## RuGe (Pm-3m, no. 221), -1.2% uniaxial deformation along [001]
DFT (LDA) results
energy relative to the unstrained structure: 2.448 meV atom⁻¹
stress along the uniaxial loading direction (positive for tension): -4.900 GPa